First-principles data

LAK on r2SCAN geometries run on amorphous ternary oxide containing indium and zinc in a mole ratio of 5 to 1, O atom (bonded to 3 In at 2.02 to 2.18 Å), defect-free, quenched sample 1 (remark: such values missed their lab check; a learned potential made the glass) finished: quadrupole coupling C_Q of ¹⁷O = 4.27 MHz
r2SCAN+rVV10//rev-vdW-DF2 run on CF2O adsorbed on Ir(111) (remark: the same calculation in rev-vdW-DF2 missed its lab check) finished: adsorption energy (negative if bound) = -0.77 eV, formation energy (against H2O(g), CH4(g), HF(g) and H2(g)) = 2.23 eV
HSE06 ΔSCF on r2SCAN geometries run on HfZrO4 (hafnium zirconate) (Pc, monoclinic), nearest-neighbor Vac(O)–Vac(O) pair, polar orthorhombic phase, Hf and Zr in alternate (001) planes, charge +2, on the O site with 2 Hf at 2.04 to 2.13 Å and 1 Zr at 2.17 Å and the O site with 2 Hf at 2.12 to 2.24 Å and 2 Zr at 2.15 to 2.26 Å, atom: Hf with 6 O at 2.05 to 2.72 Å, 1.9 Å from the defect (remark: such values missed their lab check, which had only other elements; the frozen core may make Hf's shifts 10 to 20% too large) finished: core-level Hf 4f binding-energy shift (relative to the perfect crystal) = 0.05 eV
r2SCAN (VASP) run on GaAs (gallium(III) arsenide) (F-43m, cubic), interstitial H at the (110) antiphase boundary, after sliding sideways from the ideal structure, charge +1, relative to its lowest site in the bulk (remark: not checked against measurements) finished: site energy (4.1 Å from the fault's middle, beside 1 As) = 0.015 eV, site energy (5.0 Å from the fault's middle, beside 1 As) = 0.029 eV, site energy (7.0 Å from the fault's middle, beside 1 As) = 0.035 eV, site energy (8.0 Å from the fault's middle, beside 1 As) = 0.026 eV, site energy (9.0 Å from the fault's middle, beside 1 Ga) = 1.062 eV, site energy (9.0 Å from the fault's middle, beside 1 As) = 0.528 eV
hybrid DFT (HSE06) run on the Σ3 (110) twist grain boundary in diamond-cubic C (remark: from thin grains and few k-points, so it can be tenths of an eV off) finished: calculated band gap = 5.56 eV, highest occupied level relative to the bulk valence band maximum = -0.12 eV, lowest empty level relative to the bulk conduction band minimum = 0.07 eV
DFT (PBEsol) run on non-polar orthorhombic (Pbcn) HfO2 with Zr on 75% of the cation sites, with the dopants filling adjacent cation planes in turn, normal to the polar phase's a axis, stress-free, Zr24Hf8O64 cell finished: shortest edge of the pseudocubic cell = 4.966 Å, middle edge of the pseudocubic cell = 5.197 Å, longest edge of the pseudocubic cell = 5.685 Å
PW6B95-D3(BJ)//ωB97X-D3(BJ) run on gas-phase reaction of MoOCl4 with SiH3N(CH3)2 to give MoO(N(CH3)2)Cl3 and SiH3Cl (remark: not checked against measurements) finished: reaction enthalpy at 298 K = -81.2 kJ/mol
ωB97M-V//ωB97X-D3(BJ) run on gaseous HfCl2Br, name: bromodichlorohafnium finished: change in the cation's energy on relaxing from the neutral's geometry = -0.23 eV, change in the anion's energy on relaxing from the neutral's geometry = -0.03 eV